Computed values

Within ωB97X-D3(BJ), the gas-phase ligand exchange AlH(CH3)2 + Si(CH3)3(N(CH3)2) → AlH(N(CH3)2)(CH3) + Si(CH3)4 is found to have an activation entropy at 298 K and 1 bar (from separated reactants, singlet path) of -236.7 J/(mol K) and a zero-point contribution to the activation enthalpy (from separated reactants, singlet path) of 16.6 kJ/mol.

the gas-phase ligand exchange MoF5 + SiH2Cl2 → MoHF4 + SiHCl2F was studied in ωB97X-D3(BJ) (ωB97X-V for some structures), where its activation entropy at 298 K and 1 bar (from separated reactants, doublet path) equals -183.1 J/(mol K) and its zero-point contribution to the activation enthalpy (from separated reactants, doublet path) equals 5.3 kJ/mol.

the gas-phase protolysis Sc(Me-amd)3 + H2O2 → Sc(Me-amd)2(OOH) + HMe-amd (HMe-amd: N,N'-dimethylacetamidine, Me-amd: N,N'-dimethylacetamidinate) was studied in ωB97X-D3(BJ), where its activation entropy at 298 K and 1 bar (from separated reactants, singlet path) equals -199.8 J/(mol K) and its zero-point contribution to the activation enthalpy (from separated reactants, singlet path) equals 1.5 kJ/mol.

WH(O)Cl₃ + SiH₄ → WH₂(O)Cl₂ + SiH₃Cl (gas-phase ligand exchange) was studied in ωB97X-D3(BJ) (ωB97X-V for some structures), where its activation entropy at 298 K and 1 bar (from separated reactants, singlet path) equals -151.6 J/(mol K) and its zero-point contribution to the activation enthalpy (from separated reactants, singlet path) equals 8.0 kJ/mol.

Within ωB97X-D3(BJ), the vapor-phase conversion of RuCl₂(CO)₂ into Ru(C₂H₅)Cl₂I(CO)₂ via CH₃CH₂I oxidative addition is found to have an activation entropy at 298 K and 1 bar (from separated reactants, singlet path) of -193.5 J/(mol K) and a zero-point contribution to the activation enthalpy (from separated reactants, singlet path) of 2.1 kJ/mol.

Within ωB97X-D3(BJ), the gas-phase protolysis Mo(CH2CHCH2)Cp(CO)2 + (CH3)3CNH2 → Mo((CH3)3CNH)Cp(CO)2 + CH3CHCH2 is found to have an activation entropy at 298 K and 1 bar (from separated reactants, singlet path) of -183.5 J/(mol K) and a zero-point contribution to the activation enthalpy (from separated reactants, singlet path) of -9.5 kJ/mol.

the gas-phase oxidative addition Ru(cod)(CO)2 + SiH2Cl2 → Ru(SiH2Cl)(cod)Cl(CO)2 (cod: 1,5-cyclooctadiene) was studied in ωB97X-D3(BJ), where its activation entropy at 298 K and 1 bar (from separated reactants, singlet path) equals -204.6 J/(mol K) and its zero-point contribution to the activation enthalpy (from separated reactants, singlet path) equals 7.0 kJ/mol.

the gas-phase abstraction Ru(EtCp)2 + F → Ru(cyclo[C(CHCH3)CHCHCHCH])(EtCp) + HF was studied in ωB97X-D3(BJ), where its activation entropy at 298 K and 1 bar (from separated reactants, doublet path) equals -118.5 J/(mol K) and its zero-point contribution to the activation enthalpy (from separated reactants, doublet path) equals -12.8 kJ/mol.

Within ωB97X-D3(BJ), the gas-phase ligand exchange SiF3CH3 + Al(CH3)3 → SiF2(CH3)2 + Al(CH3)2F is found to have an activation entropy at 298 K and 1 bar (from separated reactants, singlet path) of -186.8 J/(mol K) and a zero-point contribution to the activation enthalpy (from separated reactants, singlet path) of 8.6 kJ/mol.

the insertion reaction SiHCl₃ + SiHCl → SiHCl₂SiHCl₂ in the gas phase was studied in ωB97X-D3(BJ), where its activation entropy at 298 K and 1 bar (from separated reactants, singlet path) equals -163.0 J/(mol K) and its zero-point contribution to the activation enthalpy (from separated reactants, singlet path) equals 4.9 kJ/mol.

Within ωB97X-D3(BJ), the vapor-phase conversion of PtCl₂(CO)₂ into PtCl₄(CO)₂ via Cl₂ oxidative addition (remark: spin-contaminated) is found to have an activation entropy at 298 K and 1 bar (from separated reactants, singlet path) of -139.9 J/(mol K) and a zero-point contribution to the activation enthalpy (from separated reactants, singlet path) of -4.0 kJ/mol.